Crystal & Symmetry & System & Theory & Remark & Result \\
\hline
hafnium diselenide & - & ultrathin sheet & PBEsol & - & conduction band minimum below the vacuum level 5.03 eV \\
chromium cobalt bromide CrCoBr$_{4}$ & Cmmm & under 6 GPa & PBEsol & - & unit-cell parameter a 8.053 Å; b 8.214 Å; c lattice constant 3.697 Å; ρ 5.847 g cm⁻³; nearest-neighbor distance averaged over all atoms 2.437 Å; shortest Co nearest-neighbour distance 2.444 Å \\
KMgP & P4/nmm & -1.5% biaxial strain in the (110) plane & PBEsol & - & static dielectric constant κ 10.9 \\
lanthanum zinc zirconium oxide La$_{2}$ZnZrO$_{6}$ & Fm$\bar{3}$m & - & PBEsol & - & mean atomic volume 13.0 A^3/atom \\
Ir8GeSi7 & R3 & - & MACE-MPA-0 (machine-learned potential) & without LO-TO splitting & maximum zone-center phonon frequency (no LO-TO splitting) 391 1/cm \\
ordered Sn$_{0.25}$Ge$_{0.125}$Si$_{0.625}$ & Cm & - & PBE & - & mean atomic volume 24.3 A^3/atom \\
AgBSi & P63/mmc & at 7.5 GPa & optB86b-vdW & - & mean atomic volume 13.3 A^3/atom \\
Au$_{2}$Mn$_{2}$AsSb & P4mm & - & PBEsol & - & average DOS within approximately ±0.2 eV of the Fermi level 0.521 states/eV per atom; spin polarisation of the electronic states near the Fermi level 10.42 %; maximum atom-resolved spin moment 3.555 Bohr magnetons \\
SnSi4 & Cm & -2.4% biaxial strain in the (001) plane & PBEsol & - & strain energy E$_{s}$ 14.10 meV/atom; average of the two in-plane principal stresses (tension taken as positive) -4.236 GPa \\
NbS2 & - & sheet, +1.5% biaxial strain in its plane & GFN1-xTB (tight binding) & - & lowest zone-center optical phonon frequency (negative if imaginary) 177.9 1/cm \\
Tl2TeCl6 & Fm-3m & +1.5% biaxial strain in the (001) plane & HSE06@PBE & - & calculated energy gap 2.96 eV \\
ordered Ge$_{0.5}$Si$_{2.5}$N$_{4}$ & I$\bar{4}$ & - & GFN1-xTB (tight binding) & - & mean atomic volume 10.7 A^3/atom \\